| Compound | Symmetry | System | Theory | Remark | Principal ¹⁷O hyperfine value (smallest in size) [MHz] | Principal ¹⁷O hyperfine value (middle in size) [MHz] | Principal ¹⁷O hyperfine value (largest in size) [MHz] | Core-polarization part of the isotropic ¹⁷O hyperfine coupling [MHz] |
|---|---|---|---|---|---|---|---|---|
| α-Al2O3 | R-3c, No. 167 | Ru interstitial defect (Ru_i), charge +3, spin 1/2, about C1 symmetry, nucleus: O with 3 Al at 1.86 to 2.11 Å and 1 Ru at 1.93 Å, 1.93 Å from the atom with the most spin | HSE | - | 4.94 | 6.67 | -26.4 | 7.16 |
| β-Ga2O3 | C2/m | Li on Ga's site next to S on O's site, charge -1, spin 1/2, on the Ga site with 4 O at a mean 1.84 Å and the O site with 3 Ga at a mean 1.91 Å, about Cs symmetry, nucleus: O with 4 Ga at 1.87 to 2.09 Å, 3.03 Å from the atom with the most spin, mean of 2 alike | HSE | this charge is never the stable one | -2.55 | -2.82 | -14.4 | 2.95 |
| monoclinic ZrO2 | P21/c | Nb on Zr's site next to Y on Zr's site, charge +1, spin 1/2, about C1 symmetry, nucleus: O with 1 Nb at 1.89 Å, 1 Zr at 2.23 Å and 1 Y at 2.24 Å, 2.86 Å from the atom with the most spin | HSE | - | -0.42 | -0.73 | -13.2 | 3.46 |
| baddeleyite-type HfO2 | - | Ta-H pair (Ta_Hf–H_i), charge +1, spin 1/2, about C1 symmetry, nucleus: O with 1 Ta at 2.09 Å and 3 Hf at 2.15 to 2.26 Å, 2.09 Å from the atom with the most spin | HSE | this charge is never the stable one | 5.70 | 7.76 | -14.9 | 3.94 |